Simulation summary

Crystal, Symmetry, System, Method, Result
Bi4Sr2BaKO12, "P1, triclinic", -, r2SCAN, energy of formation -1.8 eV per atom
SiB2C4SOClF27(100), "P1, triclinic", -, r2SCAN+D4, surface energy 0.1 J/m²
Cu4MgNb2Te8, I-42m, -, Boltzmann equation in r2SCAN+rVV10, "share of the lattice thermal conductivity that is tunnelling between modes at 300 K by the Boltzmann equation in r2SCAN 1.66 %; ratio of the best direction's lattice thermal conductivity to the worst's at 300 K by the Boltzmann equation in r2SCAN 4.08; lattice thermal conductivity in its worst direction at 300 K by the Boltzmann equation in r2SCAN 1.08 W/(m K); mean width of the phonons, as a share of their frequency, at 300 K by the Boltzmann equation in r2SCAN 1.35 %; mean lattice thermal conductivity at 300 K by the Boltzmann equation in r2SCAN 3.29 W/(m K)"
ErMgHg2, Fm-3m, (211) surface, LDA, surface energy 1.2 J/m²